compound  case  functional  remark  result
amorphous gallium zinc oxide with an atomic Ga:Zn ratio of 2:1  interstitial H (charge +1)  DFT-r2SCAN  not checked against measurements; a learned potential made the glass; with the core hole its sign may differ; some sites include a lasting rearrangement of the glass  1σ dispersion of the initial-state O 1s binding energy shift among 32 sites, averaged per site over O within 4 Å of the defect excluding hydroxyls, relative to the same atoms without the defect 0.09 eV
amorphous In-Ga-Zn oxide (In:Ga:Zn = 2:1:1)  O vacancy holding one H (charge -1; with two electrons trapped on metals)  DFT-r2SCAN  not checked against measurements; a learned potential made the glass; with the core hole its sign may differ; most sites may ionize in a larger cell; some sites aren't minima in HSE06; some sites include a lasting rearrangement of the glass; most sites are probably less stable than at charge +1  scatter (1σ) of the initial-state O 1s binding-energy shift among 34 sites, each averaged over the O within 4 Å of the defect, relative to the same atoms without it 0.09 eV
amorphous InGaZnO_x (In/Ga/Zn molar ratio 10/1/1)  interstitial H (charge +1)  DFT-r2SCAN  not checked against measurements; a learned potential made the glass; with the core hole its sign may differ; some sites aren't minima in HSE06; some sites include a lasting rearrangement of the glass  1σ dispersion of the initial-state O 1s binding energy shift among 28 sites, averaged per site over O within 4 Å of the defect excluding hydroxyls, relative to the same atoms without the defect 0.07 eV
amorphous InGaZnO_x (In/Ga/Zn molar ratio 1/1/2)  O vacancy holding two H (charge +2)  DFT-r2SCAN  not checked against measurements; a learned potential made the glass; with the core hole its sign may differ; some sites include a lasting rearrangement of the glass  1σ dispersion of the initial-state O 1s binding energy shift among 8 sites, averaged per site over O within 4 Å of the defect excluding hydroxyls, relative to the same atoms without the defect 0.08 eV